DFT results

tetragonal GaAuGeSe₄ (#82) by PBEsol (remark: without LO-TO splitting) => highest optical phonon frequency at Γ 276 cm^-1